[DFT (r2SCAN)] Zr4Rh3Pt (Pm, #6): Zr 4d partial density of states at the Fermi level per eV per Zr atom = 0.96, Rh 4d partial density of states at the Fermi level per eV per Rh atom = 0.28, Pt 5d partial density of states at the Fermi level per eV per Pt atom = 0.17